formula & space group & system & method & remark & result & measured \\
\hline
NbBSi₂ & R3m & (112̄0) face, 6.2 Å film & PBEsol & - & work function φ 3.95 eV & - \\
L12 ScPt3 & Pm-3m & (111) surface, 4.6 Å film & r2SCAN & - & D(E) averaged from about 0.2 eV below to about 0.2 eV above EF 1.114 states/eV per atom & - \\
monoclinic ZrO2 & P21/c & (001) surface, 7.8 Å film & HSE06@PBE & - & ionization potential (IP) 8.37 eV & - \\
In2GaPAs2 & P1 & neutral Ga vacancy (next to 4 As), 24-atom cell & B3LYP & doubtful: the step to a band edge, which was taken from another method's bands, may not hold here & calculated electronic gap between occupied and empty levels 0.000 eV & - \\
MoAs (molybdenum monoarsenide) & P6₃/mmc & Nᵢ⁰ defect, 32-atom cell & PBE & - & D(E) averaged from about 0.4 eV below to about 0.4 eV above EF 0.465 states/eV per atom & - \\
WTi3O8 & Cmmm & Ta substituting for Ti (site 1 of 2), 1 in 6 & PBE & - & D(E) averaged from about 0.4 eV below to about 0.4 eV above EF 0.513 states/eV per atom & - \\
PdZr₃Cu₄ & Im3̄m & - & PBEsol & - & average volume per atom 15.8 Å^3/atom & - \\
ordered GaSe₀.₅S₀.₅ & P3m1 & 2D sheet, 3 layers & PBE+D3(BJ) & - & mean NN distance 2.419 angstrom; out-of-plane distance between the outermost atoms 20.42 angstrom; average layer spacing d_avg 7.838 angstrom & - \\
zincblende aluminum monophosphide & - & Cd_Al defect, 1 in 27 & RPBE & doubtful & total spin moment ms of the cell 0.009 μB; maximum spin magnetic moment on a single atom 0.001 μB & - \\
GeSi2C2Sn & P3m1 & Ga substituting for Ge, 1 in 4 & LDA & - & D(E) averaged from about 0.4 eV below to about 0.4 eV above EF 0.130 states/eV per atom & - \\
RhNiAl2 & P4/mmm & (110) surface, 8.4 Å film & PBE & - & specific surface energy 1.60 J/m^2 & - \\
β-gallium sesquiselenide & Cc & Gaᵢ⁰ defect, 30-atom cell, Se-rich & AM05 & doubtful: it includes the strain energy of another functional's geometry & E_form 3.22 eV & - \\
CoAgAl & P3m1 & (11-20) surface, 7.0 Å film & PBE & - & specific surface energy 1.12 J/m^2 & - \\
ordered NbAs₀.₅P₀.₅ & Imm2 & - & PBEsol & - & average volume per atom 16.3 Å^3/atom & - \\
PbSnI4 & - & sheet & PBE & - & ionization potential (IP) 6.07 eV & - \\
IrTiO₄ & Cmmm & V_Ti⁰ defect, 24-atom cell & PBE & - & D(E) averaged from about 0.4 eV below to about 0.4 eV above EF 0.567 states/eV per atom & - \\
ZnRu₂Ge & P4/mmm & (110) face, 4.2 Å film & r2SCAN & - & D(E) averaged from about 0.2 eV below to about 0.2 eV above EF 1.464 states/eV per atom & - \\
Cd2SnO4 & Pbam & - & HSE06@PBE & - & calculated VBM–CBM gap 1.99 eV & - \\
Ca₅Sr & C2/m & (100) face, 6.5 Å film & PBE & doubtful & D(E) averaged from about 0.2 eV below to about 0.2 eV above EF 1.338 states/eV per atom & - \\
K₂PdCl₄ (potassium chloropalladite) & P4/mmm & - & r2SCAN & - & lattice parameter a 7.062 angstrom; c lattice constant 4.080 angstrom & a = 7.05, c = 4.1 Å (K2PtCl4 type) \\
Ag₃Na₃K₂Se₄ & Cm & - & PBE & - & formation energy -0.75 eV atom⁻¹ & - \\
InBi₂SbTe₆ & Cm & 2D sheet, 2 layers & LDA & doubtful & CBM effective mass 0.33 m₀ & - \\
Sn₂ZnMgO₆ & R3 & Al_Zn defect, 1 in 4 & PET-OMat-S (machine-learned potential) & - & energy of substitution -2.74 eV & - \\
Ir₃Ni & Pm3̄m & - & PBE & doubtful: it includes the strain energy of another functional's geometry & formation energy 0.11 eV atom⁻¹ & - \\